First-principles data

With GLLB-SC, we obtain for cotunnite-type SnCl2 (Pnma) (+4.5% biaxial strain in the (100) plane, other dimensions held) (remark: doubtful) an electron effective mass of 1.00 electron masses.

Calculations on Si2P2O (Cmc2_1, orthorhombic) (-2% biaxial strain in the (001) plane) with PBE+D4 (remark: doubtful: the k-points may have missed a band edge, or a crossing of bands) yield an electron effective mass of 0.37 electron masses.

Calculations on Mg3MnO4 (Pm-3m, cubic) (+1% biaxial strain in the (001) plane) with DFT-PBEsol yield an electron effective mass of 0.33 electron masses.

Calculations on SrMgSe2 (R-3m, rhombohedral) with DFT (LDA) (remark: doubtful) yield an electron effective mass of 0.16 electron masses.